Computed values

* triclinic ScCsGeBr3Cl3 in No. 1, cell parameters taken from RbScGeBr3Cl3: DFT (r2SCAN) lowest zone-center optical phonon frequency (negative if imaginary) 18.41 cm^-1, mean electronic dielectric constant ε∞ 3.383, n∞ (orientational average) 1.839
* orthorhombic CdBeSe2 in No. 26: DFT-PBEsol lowest zone-center optical phonon frequency (negative if imaginary) 41.93 cm^-1, mean electronic dielectric constant ε∞ 6.919, n∞ (orientational average) 2.630